Calculated properties

the homogeneous gas-phase protolytic reaction between SnClF and HF producing SnF₂ and HCl was studied in PBE0-D3(BJ)//ωB97X-D3(BJ), where its ΔH_rxn at 298 K equals 23.7 kJ/mol.
Within ωB97M-V//ωB97X-D3(BJ), the exchange reaction Ta(C₂H₅)F₄(g) + Zn(C₂H₅)₂(g) → Ta(C₂H₅)₂F₃(g) + Zn(C₂H₅)F(g) (remark: not checked against measurements) is found to have a ΔH_rxn at 298 K of 61.5 kJ/mol, a free enthalpy of reaction Δ_rG at 100 °C and 1 bar of 62.6 kJ/mol, a free enthalpy of reaction Δ_rG at 200 °C and 1 bar of 62.7 kJ/mol, a free enthalpy of reaction Δ_rG at 300 °C and 1 bar of 62.9 kJ/mol and a free enthalpy of reaction Δ_rG at 400 °C and 1 bar of 63.0 kJ/mol.
Within PW6B95-D3(BJ)//ωB97X-D3(BJ), the silylation channel of the gas-phase Sn(CH₃)₄ + Si₂H₆ reaction leading to Sn(SiH₃)(CH₃)₃ + SiH₃CH₃ (remark: not checked against measurements) is found to have a ΔH_rxn at 298 K of -38.4 kJ/mol.
Within PW6B95-D3(BJ)//ωB97X-D3(BJ), the gas-phase ligand exchange MoH2(EtCp)2 + AlH3 → MoH3(EtCp) + AlH2(EtCp) (remark: not checked against measurements) is found to have a ΔH_rxn at 298 K of 241.6 kJ/mol.
Within r2SCAN-D4//ωB97X-D3(BJ), the gas-phase OA reaction Pt(CH₃)₂(cod) + PH₃ ⟶ PtH(CH₃)₂(PH₂)(cod) (cod: 1,5-cyclooctadiene) (remark: the same calculation in ωB97M-V missed its lab check on transition metals' reaction enthalpies; a species has a lower, rearranged form; the path may end in a higher isomer of the product) is found to have a ΔH_rxn at 298 K of 38.3 kJ/mol.
the exchange reaction MoO₂F₂(g) + TiCl₄(g) → MoO₂ClF(g) + TiCl₃F(g) was studied in CCSD(T)//ωB97X-D3(BJ) (remark: not checked against measurements), where its ΔH_rxn at 298 K equals -22.7 kJ/mol.
the gas-phase protolysis Rh(EtCp)(CO)2 + HCl → RhCl(CO)2 + EtCpH (EtCpH: 1-ethylcyclopentadiene) was studied in ωB97M-V//ωB97X-D3(BJ) (remark: this method missed its lab check on transition metals' reaction enthalpies), where its ΔH_rxn at 298 K equals 99.9 kJ/mol, its free enthalpy of reaction Δ_rG at 100 °C and 1 bar equals 82.1 kJ/mol, its free enthalpy of reaction Δ_rG at 200 °C and 1 bar equals 77.1 kJ/mol, its free enthalpy of reaction Δ_rG at 300 °C and 1 bar equals 72.3 kJ/mol and its free enthalpy of reaction Δ_rG at 400 °C and 1 bar equals 67.6 kJ/mol.
the gas-phase silylation Rh(Me-amd)(CO)2 + SiH4 → Rh(SiH3)(CO)2 + HMe-amd (HMe-amd: N,N'-dimethylacetamidine, Me-amd: N,N'-dimethylacetamidinate) was studied in ωB97M-V//ωB97X-D3(BJ) (remark: not checked against measurements), where its ΔH_rxn at 298 K equals 70.8 kJ/mol, its free enthalpy of reaction Δ_rG at 100 °C and 1 bar equals 49.5 kJ/mol, its free enthalpy of reaction Δ_rG at 200 °C and 1 bar equals 43.1 kJ/mol, its free enthalpy of reaction Δ_rG at 300 °C and 1 bar equals 36.6 kJ/mol and its free enthalpy of reaction Δ_rG at 400 °C and 1 bar equals 30.0 kJ/mol.
Within PBE0-D3(BJ)//ωB97X-D3(BJ), the exchange reaction TiF₄(g) + GeH₄(g) → TiHF₃(g) + GeH₃F(g) (remark: not checked against measurements) is found to have a ΔH_rxn at 298 K of 146.6 kJ/mol.
Within PW6B95-D3(BJ)//ωB97X-D3(BJ), the gas-phase reaction Mo((CH3)3CN)2(N(CH3)2)2 + SiH3OH → Mo((CH3)3CN)2(N(CH3)2)(OSiH3) + HN(CH3)2 (second reactant: a molecular model of a lone silanol, in its smallest model; surface modeled: silica) (remark: not checked against measurements) is found to have a ΔH_rxn at 298 K of -47.2 kJ/mol.
Within r2SCAN-D4//ωB97X-D3(BJ), the gas-phase ligand exchange SiBr4 + Al(N(CH3)2)3 → SiBr3N(CH3)2 + Al(N(CH3)2)2Br (remark: not checked against measurements) is found to have a ΔH_rxn at 298 K of -75.8 kJ/mol.
Within PBE0-D3(BJ)//ωB97X-D3(BJ), the gas-phase oxidative addition Rh(acac)(cod) + CH4 → RhH(acac)(CH3)(cod) (acac: acetylacetonate, cod: 1,5-cyclooctadiene) (remark: the same calculation in ωB97M-V missed its lab check on transition metals' reaction enthalpies; a species has a lower, rearranged form) is found to have a ΔH_rxn at 298 K of 115.7 kJ/mol.
the homogeneous gas-phase protolytic reaction between SiCl(NH₂)₃ and NH₃ producing Si(NH₂)₄ and HCl was studied in PBE0-D3(BJ)//ωB97X-D3(BJ), where its ΔH_rxn at 298 K equals 44.3 kJ/mol.
Within ωB97M-V//ωB97X-D3(BJ), the gas-phase abstraction Ir(EtCp)(CO)2 + OH → Ir(cyclo[C(CHCH3)CHCHCHCH])(CO)2 + H2O (remark: this method missed its lab check on transition metals' reaction enthalpies) is found to have a ΔH_rxn at 298 K of -117.0 kJ/mol, a free enthalpy of reaction Δ_rG at 100 °C and 1 bar of -124.8 kJ/mol, a free enthalpy of reaction Δ_rG at 200 °C and 1 bar of -126.8 kJ/mol, a free enthalpy of reaction Δ_rG at 300 °C and 1 bar of -128.9 kJ/mol and a free enthalpy of reaction Δ_rG at 400 °C and 1 bar of -131.0 kJ/mol.
Within ωB97M-V//ωB97X-D3(BJ), the protolytic ligand exchange Al(CH₃CH(CH₃)O)(CH₃)₂ + PH₃ → Al(CH₃)₂(PH₂) + CH₃CH(CH₃)OH in the gas phase is found to have a ΔH_rxn at 298 K of 100.1 kJ/mol, a free enthalpy of reaction Δ_rG at 100 °C and 1 bar of 90.2 kJ/mol, a free enthalpy of reaction Δ_rG at 200 °C and 1 bar of 86.5 kJ/mol, a free enthalpy of reaction Δ_rG at 300 °C and 1 bar of 82.7 kJ/mol and a free enthalpy of reaction Δ_rG at 400 °C and 1 bar of 78.7 kJ/mol.
Within PBE0-D3(BJ)//ωB97X-D3(BJ), the gas-phase ligand exchange via proton transfer NbI₅ + HN(CH₃)₂ → Nb(N(CH₃)₂)I4 + HI (remark: the same calculation in ωB97M-V missed its lab check on transition metals' reaction enthalpies) is found to have a ΔH_rxn at 298 K of -9.7 kJ/mol.